Computed values

Within r2SCAN, orthorhombic Ir₂BaSi₂ [Fddd] is found to have a 450 nm reflectance of 36 %, a 550 nm reflectance of 37 %, a 633 nm reflectance of 31 % and a 650 nm reflectance of 31 %.
Within r2SCAN, Sr4ZnTi3O12 [Im-3m] is found to have a 450 nm reflectance of 12 %, a 550 nm reflectance of 7 %, a 633 nm reflectance of 3 % and a 650 nm reflectance of 2 %.
orthorhombic Bi₂Au₆Sr [Immm] was studied in r2SCAN, where its 450 nm reflectance equals 58 %, its 550 nm reflectance equals 58 %, its 633 nm reflectance equals 56 % and its 650 nm reflectance equals 57 %.
Within r2SCAN, monoclinic Ag₄MgSc [C2/m] is found to have a 450 nm reflectance of 48 %, a 550 nm reflectance of 48 %, a 633 nm reflectance of 55 % and a 650 nm reflectance of 56 %.
Within r2SCAN, cubic SnIn₂ [Fm3̄m] is found to have a 450 nm reflectance of 75 %, a 550 nm reflectance of 61 %, a 633 nm reflectance of 67 % and a 650 nm reflectance of 69 %.
orthorhombic SnPt₂Sr₂ [Immm] was studied in r2SCAN, where its 450 nm reflectance equals 46 %, its 550 nm reflectance equals 46 %, its 633 nm reflectance equals 51 % and its 650 nm reflectance equals 53 %.
rhombohedral GaPtSr₂ [R3m] was studied in r2SCAN+rVV10, where its 450 nm reflectance equals 51 %, its 550 nm reflectance equals 47 %, its 633 nm reflectance equals 59 % and its 650 nm reflectance equals 58 %.
tetragonal Ag₃Y₂Ba [P4/mmm] was studied in r2SCAN, where its 450 nm reflectance equals 40 %, its 550 nm reflectance equals 35 %, its 633 nm reflectance equals 35 % and its 650 nm reflectance equals 42 %.
Within r2SCAN, tetragonal SnGa₃Pt₄La₂ [P4̄m2] is found to have a 450 nm reflectance of 45 %, a 550 nm reflectance of 52 %, a 633 nm reflectance of 59 % and a 650 nm reflectance of 60 %.
Within r2SCAN, tetragonal Al₂PtNiLa [P4/nmm] is found to have a 450 nm reflectance of 50 %, a 550 nm reflectance of 54 %, a 633 nm reflectance of 61 % and a 650 nm reflectance of 61 %.
ScRh2In [P4/mmm] was studied in r2SCAN, where its 450 nm reflectance equals 52 %, its 550 nm reflectance equals 53 %, its 633 nm reflectance equals 52 % and its 650 nm reflectance equals 53 %.
tetragonal Sn₄Pd₃Ba₂Ge [P4̄m2] was studied in r2SCAN, where its 450 nm reflectance equals 41 %, its 550 nm reflectance equals 52 %, its 633 nm reflectance equals 61 % and its 650 nm reflectance equals 63 %.